First-principles data

Within vdW-DF-C09, AgHgKS<sub>2</sub> in P1, #1 is found to have a computed bandgap energy of 0.71 eV.
Ba<sub>2</sub>BrFN<sub>6</sub> in Pm, #6 was studied in MS0, where its computed bandgap energy equals 4.41 eV.
Within hybrid DFT (HSE06), CCoLa<sub>2</sub>Mg in P4/mmm, #123 (at 8 GPa) is found to have a computed bandgap energy of 0.00 eV.
Within HSE12, Co<sub>2</sub>Ga<sub>2</sub>Y in I4/mmm, #139 is found to have a computed bandgap energy of 0.00 eV.
InAl2B2As5 in P1 (Cm order with 37% unlike pairs) was studied in hybrid DFT (HSE06), where its computed bandgap energy equals 0.83 eV.
B<sub>4</sub>CoFe<sub>2</sub>Ni in Amm2, #38 (+1% biaxial strain in the (010) plane) was studied in DFT (r2SCAN), where its computed bandgap energy equals 0.00 eV.
Within DD-PBE0, ordered NaIn<sub>0.5</sub>Al<sub>0.5</sub>S<sub>2</sub> in I-4, #82 is found to have a computed bandgap energy of 4.32 eV.
Ag<sub>6</sub>CaSi<sub>2</sub> in P4/mmm, #123 was studied in DFT (r2SCAN), where its computed bandgap energy equals 0.00 eV.
Within WC, Hg<sub>2</sub>PbTe<sub>4</sub>Zn in R3m, #160 is found to have a computed bandgap energy of 0.66 eV.
Pb2Sn2MgCdS6 in C2 (on the lattice of Pb2Sn2MgCdSe6) was studied in hybrid DFT (HSE06) (remark: doubtful: a control may not isolate what it is meant to, or may not be quite as described), where its computed bandgap energy equals 1.39 eV.
Within HSE06+D3(BJ), C6H2B2Cl2Se4 in P-1 (-3% biaxial strain in the (001) plane) is found to have a computed bandgap energy of 3.78 eV.
Within hybrid DFT (HSE06), ordered CaYO<sub>2</sub>I<sub>0.5</sub>Br<sub>0.5</sub> in P4mm, #99 is found to have a computed bandgap energy of 3.96 eV.
Within mTASK, Hg<sub>2</sub>MgTe<sub>6</sub>Zn<sub>3</sub> in P3m1, #156 is found to have a computed bandgap energy of 1.23 eV.
Ge<sub>2</sub>IrPdRu<sub>4</sub> in P-4m2, #115 (on the lattice of Fe4IrPdGe2) was studied in HSE03 (remark: doubtful: it relaxed to a cell whose proportions differ from the given one's by over 8%), where its computed bandgap energy equals 0.00 eV.
Within DFT (PBEsol), AgLi<sub>3</sub>Lu<sub>4</sub>Se<sub>8</sub> in P-3m1, #164 is found to have a computed bandgap energy of 1.05 eV.
Within HSE06+D3, sulfur dioxide in P4<sub>2</sub>/mbc, #135 is found to have a computed bandgap energy of 6.07 eV.
Within SG4, AgGaP<sub>2</sub>Se<sub>6</sub> in P-31c, #163 is found to have a computed bandgap energy of 0.56 eV. As measured, AgGaP2Se6 (α, orthorhombic, Pbca) has a band gap of 2.6 eV.
Within hybrid DFT (HSE06), Cu<sub>3</sub>Nb in Fm-3m, #225 is found to have a computed bandgap energy of 0.00 eV.
BeGeLiNaSe<sub>4</sub> in I-4, #82 (-1% uniaxial strain along [001]) was studied in SCAN0, where its computed bandgap energy equals 3.93 eV.
Within GW (G₀W₀@HSE06), Cu<sub>4</sub>La<sub>4</sub>O<sub>4</sub>SSe<sub>3</sub> in P4mm, #99 (+1.6% uniaxial strain along [110]) is found to have a computed bandgap energy of 2.76 eV.
Within DFT (r2SCAN), ordered GaTe<sub>0.5</sub>S<sub>0.5</sub> in P3m1, #156 (P3m1 order with 17% unlike pairs) is found to have a computed bandgap energy of 0.36 eV.
Within HSEsol, Cl<sub>3</sub>Si in R-3, #148 (at 1.5 GPa) is found to have a computed bandgap energy of 6.11 eV.
CoNiTa in Cmcm, #63 was studied in SCAN+rVV10, where its computed bandgap energy equals 0.00 eV.
Within DFT (PBEsol), titanium dioxide in P6<sub>3</sub>/mmc, #194 (at 6 GPa) is found to have a computed bandgap energy of 3.54 eV. In experiments on TiO2 (tetragonal) at ambient pressure, the band gap is 3.1 eV.
As<sub>2</sub>Ba<sub>3</sub>S<sub>8</sub> in P-3m1, #164 (+1.5% biaxial strain in the (0001) plane) was studied in mBJ, where its computed bandgap energy equals 2.24 eV.
F<sub>6</sub>InSb in C2/m, #12 was studied in hybrid DFT (HSE06) (remark: doubtful: the cell may not be fully relaxed), where its computed bandgap energy equals 4.14 eV.
TlI-type tin monosulfide (+2% biaxial strain in the (010) plane, other dimensions held) was studied in GW (G₀W₀@r²SCAN), where its computed bandgap energy equals 1.24 eV. When unstrained SnS (herzenbergite, Pnma) is measured, the band gap is 1.1 eV (indirect).
YCuS2 in C2/m was studied in OFR2, where its computed bandgap energy equals 1.64 eV.
Within revPBE0, ordered BaSe<sub>0.8</sub>Te<sub>0.2</sub> in I4/m, #87 (on the lattice of Sr5Se4Te) is found to have a computed bandgap energy of 3.00 eV.
double perovskite calcium magnesium tungstate was studied in hybrid DFT (HSE06), where its computed bandgap energy equals 4.80 eV.
Within OFR2, B<sub>2</sub>Ir<sub>3</sub>U in P6/mmm, #191 is found to have a computed bandgap energy of 0.00 eV. Experiment gives B2Ir3U (phase not stated) a band gap of 0 eV (a metal, no gap).
CrN<sub>3</sub>NbV in I4mm, #107 (on the lattice of CrTiNbN3) was studied in hybrid DFT (HSE06) (remark: doubtful), where its computed bandgap energy equals 0.00 eV.